MgHf12In3 (P4/mmm); v2-sregTM; DOS within ~0.4 eV of E_F: 0.869 states/eV per atom
hafnium nickel telluride (Hf6NiTe2) (P31m), neutral nickel antisite on the hafnium site (Ni_Hf) (14-fold site), supercell of 27 atoms; SG4; DOS within ~0.4 eV of E_F: 0.643 states/eV per atom
intermetallic PdAl2 (Fm-3m), aluminum-site zirconium (Zr_Al), substitution level 1/16; r2SCAN meta-GGA; DOS within ~0.4 eV of E_F: 0.414 states/eV per atom
titanium palladium germanide (TiPdGe) (P31m), palladium-site niobium (Nb_Pd), substitution level 1/9; HSE06 hybrid DFT (remark: doubtful: the average over energy may be far from the value at the Fermi level itself, and can even change the other way); DOS within ~0.4 eV of E_F: 0.381 states/eV per atom
lead hafnium niobium oxide (Pb2HfNbO6) (I4mm); DFT (PBEsol); DOS within ~0.4 eV of E_F: 0.383 states/eV per atom
Rh (Fm-3m), Ru substituting for Rh, 1 in 27; vdW-DF-C09; DOS within ~0.4 eV of E_F: 1.361 states/eV per atom
manganese cobalt lead antimonide (Mn4Co8Pb3Sb) (Pm-3m); DFT (PBEsol); DOS within ~0.4 eV of E_F: 0.465 states/eV per atom; spin polarization P close to the Fermi level: 29.26 %; largest local spin magnetic moment μ_spin: 3.386 Bohr magnetons; mixing enthalpy with respect to Fm-3m MnCo2Pb and Fm-3m MnCo2Sb: -12.42 meV atom⁻¹
Ti2WMn3 (P4/mmm); AM05; DOS within ~0.4 eV of E_F: 0.693 states/eV per atom; spin polarization P close to the Fermi level: -21.14 %; largest local spin magnetic moment μ_spin: 0.718 Bohr magnetons
Co7Ni2 (P-31m); r2SCAN+rVV10; DOS within ~0.4 eV of E_F: 0.920 states/eV per atom; spin polarization P close to the Fermi level: -67.66 %; largest local spin magnetic moment μ_spin: 2.007 Bohr magnetons
intermetallic Ca2RuZn3 (R-3m), calcium-site lithium (Li_Ca), substitution level 1/8; HSE06 hybrid DFT; DOS within ~0.4 eV of E_F: 0.334 states/eV per atom
intermetallic Mg2Ga5 (I4/mmm), neutral vacancy on the gallium sublattice (V_Ga) (8-fold site), supercell of 28 atoms; DFT (PBEsol); DOS within ~0.4 eV of E_F: 0.322 states/eV per atom
Ge6C (R3m); r2SCAN meta-GGA; DOS within ~0.4 eV of E_F: 0.078 states/eV per atom
intermetallic YZr2Pt9 (P4/mmm), neutral vacancy on the platinum sublattice (V_Pt) (site 3 of 4), supercell of 24 atoms; r2SCAN meta-GGA; DOS within ~0.4 eV of E_F: 0.354 states/eV per atom
CaMg4Rh (Pmma), neutral Ca-on-Rh antisite, 48-atom cell; HSE06 hybrid DFT; DOS within ~0.4 eV of E_F: 0.459 states/eV per atom
titanium cobalt germanide (Ti2Co3Ge) (P63/mmc), germanium-site arsenic (As_Ge), substitution level 1/6; r2SCAN meta-GGA; DOS within ~0.4 eV of E_F: 1.020 states/eV per atom
zirconium zinc antimonide (Zr5ZnSb3) (P63/mcm); rMS-RPBEl; DOS within ~0.4 eV of E_F: 0.505 states/eV per atom
AlV2C MAX phase, aluminum-site arsenic (As_Al), substitution level 1/8; HISS; DOS within ~0.4 eV of E_F: 0.406 states/eV per atom
intermetallic Ca2ZnGa7 (P-4m2), neutral zinc antisite on the gallium site (Zn_Ga) (site 1 of 5), supercell of 30 atoms; DFT-LDA; DOS within ~0.4 eV of E_F: 0.266 states/eV per atom
titanium tantalum carbide (Ti3TaC3) (Cmcm); r2SCAN meta-GGA; DOS within ~0.4 eV of E_F: 0.344 states/eV per atom
TiNi3Si8 (R-3m), Pd substituting for Ni (site 2 of 2), 1 in 12; DFT-LDA; DOS within ~0.4 eV of E_F: 0.405 states/eV per atom
Ba4Ag3Ga (Pmm2), neutral Ba vacancy (next to 3 Ag and 4 Ga), 32-atom cell; DFT (PBEsol); DOS within ~0.4 eV of E_F: 0.781 states/eV per atom
SnSi6C4Ge3 (Cm), neutral C vacancy (site 1 of 4), 42-atom cell; GFN1-xTB (tight binding) (remark: doubtful: a label or description may not fit the structure that was computed); DOS within ~0.4 eV of E_F: 0.187 states/eV per atom
lanthanum iron gallium germanide (La3FeGa3Ge2) (P31m), neutral hydrogen interstitial (H_i), supercell of 27 atoms; r2SCAN meta-GGA; DOS within ~0.4 eV of E_F: 0.407 states/eV per atom; spin polarization P close to the Fermi level: 0.53 %; largest local spin magnetic moment μ_spin: 2.293 Bohr magnetons
TiMoMn4 (F-43m), neutral Mn-on-Ti antisite, 24-atom cell; DFT-LDA (remark: doubtful); DOS within ~0.4 eV of E_F: 1.384 states/eV per atom; spin polarization P close to the Fermi level: 7.72 %; total magnetic moment per cell: 1.053 Bohr magnetons; largest local spin magnetic moment μ_spin: 3.074 Bohr magnetons
hafnium titanium nitride (Hf3TiN4) (P4/mmm), nitrogen-site carbon (C_N) (next to 2 Hf and 4 Ti), substitution level 1/16; DFT (PBEsol); DOS within ~0.4 eV of E_F: 0.330 states/eV per atom
intermetallic Mn4CoNiAl2 (P-4m2); DFT (PBEsol) (remark: doubtful); DOS within ~0.4 eV of E_F: 0.741 states/eV per atom; spin polarization P close to the Fermi level: 16.47 %; largest local spin magnetic moment μ_spin: 2.548 Bohr magnetons
intermetallic Ca6Ir6AlGa2 (Immm); MS1; DOS within ~0.4 eV of E_F: 0.481 states/eV per atom
Mg4Bi3 (I-43d), neutral Bi-on-Mg antisite, 28-atom cell; r2SCAN meta-GGA; DOS within ~0.4 eV of E_F: 0.442 states/eV per atom
niobium telluride (Nb3Te4) (P63/m); DFT (PBEsol); DOS within ~0.4 eV of E_F: 0.430 states/eV per atom
Sc4CN (P2/m), neutral vacancy on the scandium sublattice (V_Sc) (next to 1 C and 2 N), supercell of 24 atoms; r2SCAN meta-GGA; DOS within ~0.4 eV of E_F: 0.685 states/eV per atom
CoNi7 (P-6m2); HSE06 hybrid DFT (remark: doubtful: the run may have ended in a false, metastable or unconverged electronic or spin state); DOS within ~0.4 eV of E_F: 0.524 states/eV per atom; spin polarization P close to the Fermi level: -63.83 %; largest local spin magnetic moment μ_spin: 2.310 Bohr magnetons
ScHf2NbCo8 (R3m), Pd substituting for Co (site 2 of 4), 1 in 24; r2SCAN meta-GGA; DOS within ~0.4 eV of E_F: 1.218 states/eV per atom